Computed values

Q: What does AM05 give for tetragonal CoPt₆Sn (P4/mmm)?
A: The volume is 15.0 Å³ per atom.